Cu₃BiSe₄ [I4̄2m, #121], W_{Bi} defect, 1/4 substitution; hybrid DFT (HSE06); energy of substitution -0.1 eV
zircon gadolinium vanadate, Ti_{Gd} defect, 1/6 substitution; hybrid DFT (HSE06) (remark: doubtful: it includes the strain energy of another functional's geometry); energy of substitution 3.5 eV
ZrTi₂N₃ [P3̄m1, #164], P_{N} defect (site 4 of 4), 1/24 substitution; vdW-DF2 (remark: doubtful: it includes the strain energy of another functional's geometry); energy of substitution 4.1 eV
V₃Mo₂Pd [P4/mmm, #123], Ti_{V} defect (next to 4 Mo, 4 Pd and 6 V), 1/12 substitution; MACE-MPA-0 (machine-learned potential); energy of substitution -0.6 eV
PbCdSe₂ [C2/m, #12], Al_{Pb} defect (site 1 of 2), 1/12 substitution; hybrid DFT (HSE06) (remark: doubtful: it includes the strain energy of another functional's geometry); energy of substitution 0.4 eV
La₂AsSe [I4₁/amd, #141], Sb_{As} defect, 1/8 substitution; MS1 (remark: doubtful: it includes the strain energy of another functional's geometry); energy of substitution 0.9 eV
In7GaAs4Sb4 [Pm], P substituting for As (site 4 of 4), 1 in 8; r2SCAN+D3(BJ)-ATM; energy of substitution 0.1 eV
CuAu-ordered CuInS2 [P-4m2], As substituting for S, 1 in 16; DFT (r2SCAN); energy of substitution 1.4 eV